Calculated properties

| crystal | symmetry | method | remark | result |
|---|---|---|---|---|
| Ce1 Fe2 Mg3 | P6/mmm | GGA-PBEsol | doubtful | D_calc 4.702 g/cm³; ⟨dNN⟩ 2.787 Å; lattice parameter along the a axis 5.395 Å; c lattice constant 4.550 Å; ⟨dNN⟩ (Mg site, 8-fold coordination) 2.727 Å |
| strontium hexafluorozirconate (SrZrF6) | R-3 | GGA-PBEsol | - | D_calc 2.825 g/cm³; ⟨dNN⟩ 2.062 Å; lattice parameter along the a axis 6.242 Å; c lattice constant 15.30 Å; ⟨dNN⟩ (Zr site, 6-fold coordination) 2.013 Å |